formula	symmetry	system	method	remark	result
AgBiO3	R-3, no. 148	r2SCAN structure	HSE06	its Fermi surface is small, so slight doping could change this greatly; this method found a gap on its coarse mesh, which may be false	specific Sharvin conductance, (0001) plane 0.00435 ×10¹⁵ S/m²; specific Sharvin conductance, (10-10) plane 0.00432 ×10¹⁵ S/m²; specific Sharvin conductance, (11-20) plane 0.00431 ×10¹⁵ S/m²; specific Sharvin conductance, (10-11) plane 0.00437 ×10¹⁵ S/m²
wurtzite Al0.75Sc0.25N with La on 8.33% of the cation sites	-	(0001) film at +2% biaxial strain, one quasi-random Al32Sc12La4N48 cell, single domain	r2SCAN	not checked against measurements	e33 2.68 C/m²; e31 -0.57 C/m²; e15 -0.28 C/m²; clamped-film piezoelectric coefficient e31,f -2.10 C/m²
initially unpassivated GaN(10-10) with fluorine adsorbed to an areal density of 2.0 atoms/nm²	-	0.99 nm² cell	r2SCAN+rVV10	-	mean Bader charge before modification of surface Ga bonded to 1 F of the added atoms 1.55 e; Q_Bader (mean, after modification) of surface Ga bonded to 1 added F 1.82 e; avg. Ga-N back bond length, surface before modification, intact bonds, surface Ga with 1 added F 1.867 angstrom; dbb(Ga–N), mean over intact back bonds, after modification, surface Ga bonded to 1 added F 1.934 angstrom
bare W(110) versus amorphous Si3N4 with 4.3 NH2 and 4.3 NH per nm²	-	initial uptake of (cyclopentadienyl)trimethoxohafnium after the inhibitor acetic acid (100 Pa; a full layer wherever it stays), precursor at 10 Pa	transition-state theory on optB88-vdW//r2SCAN+rVV10 (no better than guessing on published processes)	r2SCAN+rVV10 missed its lab check on sticking probabilities; first steps on ideal surfaces, not a film's selectivity; one patch of a glass that a learned potential made; the slab has a lower form; this approach missed its lab check on selectivity; uptake on Si3N4 may be too low; uptake on W(110) is rough	log10 uptake rate on W(110) minus log10 uptake rate on Si3N4 at 150 °C -19.0; log10 uptake rate on W(110) minus log10 uptake rate on Si3N4 at 250 °C -15.4; log10 uptake rate on W(110) minus log10 uptake rate on Si3N4 at 350 °C -13.0